{"compound": "AgCuNiSn", "space_group": "Pm", "system": "2 + 2 superlattice", "method": "MACE-MPA-0 (machine-learned potential)", "energy of formation [eV per atom]": 0.0}